First-principles data

## R-3m Bi2GeTe4(0001) on P63mc AlN(11-20)
r²SCAN+rVV10 with HSE06 band edges results
remark: this method missed its lab check
ΔEc (Bi2GeTe4 relative to AlN): -4.21 eV

## cubic AgSbF6(110) on top of cubic InSb(110)
r²SCAN+rVV10 with HSE06 band edges results
remark: this method missed its lab check
ΔEc (AgSbF6 relative to InSb): 0.50 eV

## rock-salt MgO(100) on top of tetragonal Bi2O2Te(103)
r²SCAN+rVV10 with HSE06 band edges results
remark: this method missed its lab check
ΔEc (MgO relative to Bi2O2Te): 4.61 eV

## cubic PbS(100) on top of orthorhombic Ba2PdF6(100)
r²SCAN+rVV10 with HSE06 band edges results
remark: this method missed its lab check
ΔEc (PbS relative to Ba2PdF6): -0.68 eV

## tetragonal Bi2O2Se(112) on top of tetragonal Ag4SiO4(111)
r²SCAN+rVV10 with HSE06 band edges results
ΔEc (Bi2O2Se relative to Ag4SiO4): -0.74 eV

## rhombohedral Bi2GeTe4(0001) on top of tetragonal MgF2(110)
r²SCAN+rVV10 with HSE06 band edges results
remark: this method missed its lab check
ΔEc (Bi2GeTe4 relative to MgF2): -3.53 eV

## cubic PbS(110) on top of ferroelectric orthorhombic ZrO2(110)
r²SCAN+rVV10 with HSE06 band edges results
remark: this method missed its lab check
ΔEc (PbS relative to ZrO2): -2.32 eV

## 4H SiC(10-10) on top of cubic CsPbF3(100)
r²SCAN+rVV10 with HSE06 band edges results
remark: this method missed its lab check
ΔEc (SiC relative to CsPbF3): 0.82 eV

## Fm-3m PbSe(111) on P-3c1 Mg4Nb2O9(0001)
r²SCAN+rVV10 with HSE06 band edges results
remark: this method missed its lab check
ΔEc (PbSe relative to Mg4Nb2O9): -1.43 eV

## cubic SiGe(110) on top of cubic GaP(110)
r²SCAN+rVV10 with HSE06 band edges results
remark: not checked against measurements
ΔEc (SiGe relative to GaP): -0.37 eV

## orthorhombic CaTiO3(100) on top of cubic PbSe(110)
r²SCAN+rVV10 with HSE06 band edges results
remark: this method missed its lab check
ΔEc (CaTiO3 relative to PbSe): 0.62 eV

## tetragonal CuAlSe2(110) on top of cubic SiGe(110)
DFT-HSE06 results
remark: not checked against measurements
ΔEc (CuAlSe2 relative to SiGe): 0.21 eV

## monoclinic Bi2Se3O10(110) on top of tetragonal Ga2AsP(100) [zincblende (110)]
r²SCAN+rVV10 with HSE06 band edges results
remark: this method missed its lab check
ΔEc (Bi2Se3O10 relative to Ga2AsP): -0.01 eV

## zinc-blende BeTe(110) on top of tetragonal Bi2O2Te(103)
r²SCAN+rVV10 with HSE06 band edges results
ΔEc (BeTe relative to Bi2O2Te): 2.41 eV

## rhombohedral BiAlO3(11-20) on top of SiC(110) (F-43m)
r²SCAN+rVV10 with HSE06 band edges results
remark: this method missed its lab check
ΔEc (BiAlO3 relative to SiC): -0.56 eV

## rhombohedral GeSb2Te4(0001) on top of cubic LaAlO3(110)
r²SCAN+rVV10 with HSE06 band edges results
remark: this method missed its lab check
ΔEc (GeSb2Te4 relative to LaAlO3): -2.13 eV

## monoclinic Bi2O3(010) on top of tetragonal ZnF2(101)
r²SCAN+rVV10 with HSE06 band edges results
remark: this method missed its lab check
ΔEc (Bi2O3 relative to ZnF2): -0.18 eV

## R3c Ag3AsS3(11-20) on Fm-3m PbS(100)
r²SCAN+rVV10 with HSE06 band edges results
remark: this method missed its lab check
ΔEc (Ag3AsS3 relative to PbS): 1.01 eV

## R-3 MgTiO3(10-14) on I-43d Bi4Si3O12(110)
r²SCAN+rVV10 with HSE06 band edges results
remark: this method missed its lab check
ΔEc (MgTiO3 relative to Bi4Si3O12): -0.55 eV

## P63/mmc YCuO2(10-10) on I4/mmm Bi2O2Se(101)
r²SCAN+rVV10 with HSE06 band edges results
ΔEc (YCuO2 relative to Bi2O2Se): 2.51 eV

## P3121 Te(10-10) on P21/c Bi2O3(010)
r²SCAN+rVV10 with HSE06 band edges results
remark: this method missed its lab check
ΔEc (Te relative to Bi2O3): -0.95 eV

## eulytite-type Bi4Ge3O12(100) on top of monoclinic AlGa3N4(010) [wurtzite (11-20)]
r²SCAN+rVV10 with HSE06 band edges results
remark: this method missed its lab check
ΔEc (Bi4Ge3O12 relative to AlGa3N4): -0.12 eV

## I4/mmm Bi2O2Se(103) on R-3 Ba2BiSbO6(11-20)
r²SCAN+rVV10 with HSE06 band edges results
remark: this method missed its lab check
ΔEc (Bi2O2Se relative to Ba2BiSbO6): -1.25 eV

## rhombohedral GeSb2Te4(0001) on top of pyrochlore La2Zr2O7(110)
r²SCAN+rVV10 with HSE06 band edges results
remark: this method missed its lab check
ΔEc (GeSb2Te4 relative to La2Zr2O7): -3.43 eV

## I-42d MgGeAs2(101) on I-42d AgAlSe2(101), fit 3
DFT-HSE06 results
remark: this method missed its lab check
ΔEc (MgGeAs2 relative to AgAlSe2): -0.29 eV

## cubic AlP(110) on top of orthorhombic TlI(001)
r²SCAN+rVV10 with HSE06 band edges results
remark: this method missed its lab check
ΔEc (AlP relative to TlI): 0.29 eV

## tetragonal Ca4As2O(001) on top of cubic PbSe(100)
r²SCAN+rVV10 with HSE06 band edges results
remark: this method missed its lab check
ΔEc (Ca4As2O relative to PbSe): 1.39 eV

## tetragonal CaO2(001) on top of ferroelectric orthorhombic ZrO2(100)
r²SCAN+rVV10 with HSE06 band edges results
remark: this method missed its lab check
ΔEc (CaO2 relative to ZrO2): 0.29 eV

## cubic BP(110) on top of monoclinic Bi2O3(11-1)
r²SCAN+rVV10 with HSE06 band edges results
ΔEc (BP relative to Bi2O3): 0.31 eV

## P31c Si3N4(10-10) on Fm-3m PbSe(111)
r²SCAN+rVV10 with HSE06 band edges results
remark: this method missed its lab check
ΔEc (Si3N4 relative to PbSe): 4.30 eV

## tetragonal MgSiAs2(001) on top of cubic ZnSe(100), coincidence cell 2
r²SCAN+rVV10 results
remark: not checked against measurements
ΔEc (MgSiAs2 relative to ZnSe): -0.06 eV

## I-42d CuAlS2(101) on I-42d ZnGeP2(101), fit 2
r²SCAN+rVV10 with dielectric-dependent hybrid r²SCAN band edges results
remark: this method missed its lab check
ΔEc (CuAlS2 relative to ZnGeP2): 0.66 eV